Simulation summary

* Br6GeTlY (11-20) surface [P312], thickness t = 3.6 Å: GGA-PBEsol (remark: doubtful: the cell's symmetry or starting geometry may have kept it from a lower structure) electron affinity 3.63 eV
* scheelite-type F4SrZn (001) surface, thickness t = 5.8 Å: r²SCAN electron affinity 2.48 eV
* radium strontium fluoride (RaSr2F6) [I4/mmm], (100) slab, thickness t = 4.2 Å: r2SCAN+rVV10 electron affinity 0.80 eV
* low cristobalite (O2Si), (001) slab, thickness t = 5.3 Å: HSE electron affinity 3.84 eV; vs observed: O2Si (amorphous): electron affinity = 0.9 eV (298 K)
* La2PdNiSb2 [P-6m2], (11-20) surface, 6.7 Å film: vdW-DF2 electron affinity 3.94 eV
* HfS2Se2Zr [Cm], 2D form, N = 2 layers: vdW-DF3-opt2 electron affinity 5.32 eV
* avogadrite (BF4K), (100) slab, thickness t = 4.3 Å: HSE electron affinity 0.97 eV
* Ba2AgSbO6 [I4/m], (100) surface, 8.4 Å film: r²SCAN electron affinity 5.45 eV
* lead oxide (PbO2), slab model of the (110) surface, ~9 Å thick: HSE (remark: doubtful: this k-mesh is coarse for a metal) electron affinity 6.50 eV
* fergusonite LaNbO4 (110) surface, thickness t = 4.9 Å: HSE electron affinity 2.07 eV
* KLiS [P4/nmm], (100) surface, 4.3 Å film: HISS electron affinity 0.90 eV
* scheelite-type CsO4Tc (100) surface, thickness t = 9.0 Å: SOGGA electron affinity 3.83 eV